According to transition-state theory on ωB97M-V//r²SCAN+rVV10 with a CCSD(T) cluster correction, the reaction O-SiHCl2* + H2O → O-SiHCl(OH)* + HCl (co-reactant's ligand exchange; following O-H* + SiHCl3 → O-SiHCl2* + HCl; the grafted Si is bonded to one O of the surface) on OH-covered a-SiO2 with 4.1 OH nm⁻² (periodic surface cell, 1.45 nm²) (remark: r2SCAN+rVV10 missed its lab check on barriers; one patch of a glass that a learned potential made) has a log10 of the rate constant of crossing the barrier in s⁻¹ (from the adsorbed state, 300 °C) of 5.3 and a log10 of the rate constant of crossing the barrier in s⁻¹ (from the adsorbed state, 400 °C) of 6.2.
According to transition-state theory on r²SCAN+rVV10, the reaction Si2H6(g) → SiH3* + SiH3* (dissociative adsorption) at the two atoms of one dimer (bare Si and bare Si) on otherwise H-covered Si0.75Ge0.25(001)-2×1 (2.41 nm² cell) (remark: this method missed its lab check on barriers; one random arrangement of the alloy) has a log10 of the rate constant of crossing the barrier in s⁻¹ (from the adsorbed state, 800 °C) of 10.2 and a log10 of the rate constant of crossing the barrier in s⁻¹ (from the adsorbed state, 1000 °C) of 10.5.
According to transition-state theory on HSE06-D3(BJ)//r²SCAN+rVV10, the reaction I* + H* → HI(g) (recombinative desorption) at two bonded surface atoms (Ge-I and Ge-H) on H-terminated Si(110) except at the reaction site (periodic surface cell, 1.25 nm²) (remark: r2SCAN+rVV10 missed its lab check on barriers; the products lie above the transition state) has a log10 of the rate constant of crossing the barrier in s⁻¹ (400 °C) of -1.5, a log10 of the rate constant of crossing the barrier in s⁻¹ (600 °C) of 1.9, a log10 of the rate constant of crossing the barrier in s⁻¹ (800 °C) of 4.1 and a log10 of the rate constant of crossing the barrier in s⁻¹ (1000 °C) of 5.6.
According to transition-state theory on rev-vdW-DF2//r²SCAN+rVV10, the ligand transfer O* + NbF5 → O-NbF4* + F*, which hands F to a top Hf atom (originally bonded to 5 O) on bare amorphous HfO2 (1.19 nm² cell) (remark: not checked against measurements; a higher saddle may lie on the way; a ligand has nearly transferred in the adsorbed state; one patch of a glass that a learned potential made) has a log10 of the rate constant of crossing the barrier in s⁻¹ (from the adsorbed state, 150 °C) of 9.3, a log10 of the rate constant of crossing the barrier in s⁻¹ (from the adsorbed state, 250 °C) of 9.9 and a log10 of the rate constant of crossing the barrier in s⁻¹ (from the adsorbed state, 350 °C) of 10.4.
At the transition-state theory on HSE06-D3(BJ)//r²SCAN+rVV10 level, the etch step (*N)2(*NH)SiCl + HF(g) + HF(g) → (*N)2(*NH)SiF + HCl(g) + HF(g) (HF replacing Cl, with a second HF as the proton's relay) on β-Si3N4(0001) (Cl: 6.0 nm⁻², NH: 6.0 nm⁻²) (supercell cross-section 1.50 nm²) (remark: r2SCAN+rVV10 missed its lab check on barriers) shows a log10 of the rate constant of crossing the barrier in s⁻¹ (from the adsorbed state, 25 °C) of -18.9, a log10 of the rate constant of crossing the barrier in s⁻¹ (from the adsorbed state, 250 °C) of -6.5 and a log10 of the rate constant of crossing the barrier in s⁻¹ (from the adsorbed state, 600 °C) of 0.1.
According to transition-state theory on RPBE//r²SCAN+rVV10, the reaction H* + H* → H2(g) (recombinative desorption) at the two atoms of one dimer (Si-H and Si-H) on H-covered Si(001)-2×1, calculated in a cell of four dimers (periodic surface cell, 1.18 nm²) (remark: r2SCAN+rVV10 missed its lab check on barriers) has a log10 of the rate constant of crossing the barrier in s⁻¹ (400 °C) of -5.1, a log10 of the rate constant of crossing the barrier in s⁻¹ (600 °C) of -0.8, a log10 of the rate constant of crossing the barrier in s⁻¹ (800 °C) of 1.9 and a log10 of the rate constant of crossing the barrier in s⁻¹ (1000 °C) of 3.7.
According to transition-state theory on r²SCAN+rVV10, the reaction AsH2C(CH3)3(g) → AsHC(CH3)3* + H* (dissociative adsorption) at two bonded surface atoms (bare Ge and bare Ge) on H-terminated Ge(110) except at the reaction site (periodic surface cell, 1.36 nm²) (remark: this method missed its lab check on barriers) has a log10 of the rate constant of crossing the barrier in s⁻¹ (from the adsorbed state, 300 °C) of 7.2, a log10 of the rate constant of crossing the barrier in s⁻¹ (from the adsorbed state, 400 °C) of 8.1 and a log10 of the rate constant of crossing the barrier in s⁻¹ (from the adsorbed state, 500 °C) of 8.7.
According to transition-state theory on r²SCAN+rVV10, the etch step *NbO + *F → NbOF(g) (the Nb is an adatom, and takes F from the terrace) on Nb(110) at a terrace loading of 0.8 F/nm² (1.23 nm^2 surface supercell) (remark: not checked against measurements; the products lie above the transition state) has a log10 of the rate constant of crossing the barrier in s⁻¹ (25 °C) of -0.7, a log10 of the rate constant of crossing the barrier in s⁻¹ (250 °C) of 5.2 and a log10 of the rate constant of crossing the barrier in s⁻¹ (600 °C) of 8.3.
According to transition-state theory on rev-vdW-DF2//r²SCAN+rVV10, the etch step *IrCl3 + *Cl → IrCl4(g) (the Ir is an adatom, and takes Cl from the terrace) on Ir(111) at a terrace loading of 1.0 Cl/nm² (1.02 nm^2 surface supercell) (remark: not checked against measurements; the products lie above the transition state) has a log10 of the rate constant of crossing the barrier in s⁻¹ (25 °C) of 4.0, a log10 of the rate constant of crossing the barrier in s⁻¹ (250 °C) of 7.8 and a log10 of the rate constant of crossing the barrier in s⁻¹ (600 °C) of 9.8.
At the transition-state theory on HSE06-D3(BJ)//r²SCAN+rVV10 level, the reaction Ga (adatom) + Ge (top layer) → Ga (top layer) + Ge (adatom) (an adatom's exchange into the top layer) on clean Ge-terminated Si(001)-(2×1) (periodic surface cell, 2.36 nm²) (remark: not checked against measurements) shows a log10 of the rate constant of crossing the barrier in s⁻¹ (400 °C) of 5.2, a log10 of the rate constant of crossing the barrier in s⁻¹ (600 °C) of 6.9, a log10 of the rate constant of crossing the barrier in s⁻¹ (800 °C) of 7.9 and a log10 of the rate constant of crossing the barrier in s⁻¹ (1000 °C) of 8.7.
According to transition-state theory on rev-vdW-DF2//r²SCAN+rVV10, the reaction C (adatom) + Si (top layer) → C (top layer) + Si (adatom) (an adatom's exchange into the top layer) on clean Si(001)-2×1 at an in-plane strain of −3.0% (periodic surface cell, 2.22 nm²) (remark: not checked against measurements) has a log10 of the rate constant of crossing the barrier in s⁻¹ (400 °C) of 5.8, a log10 of the rate constant of crossing the barrier in s⁻¹ (600 °C) of 7.5, a log10 of the rate constant of crossing the barrier in s⁻¹ (800 °C) of 8.5 and a log10 of the rate constant of crossing the barrier in s⁻¹ (1000 °C) of 9.3.
According to transition-state theory on r²SCAN+rVV10, the reaction HfCl4 → HfCl3* + Cl* (dissociative adsorption) on bare TiN(100) (1.16 nm² cell) (remark: this method missed its lab check on barriers; its electronic state is in doubt) has a log10 of the rate constant of crossing the barrier in s⁻¹ (from the adsorbed state, 100 °C) of -8.6, a log10 of the rate constant of crossing the barrier in s⁻¹ (from the adsorbed state, 200 °C) of -3.9, a log10 of the rate constant of crossing the barrier in s⁻¹ (from the adsorbed state, 300 °C) of -0.9 and a log10 of the rate constant of crossing the barrier in s⁻¹ (from the adsorbed state, 400 °C) of 1.2.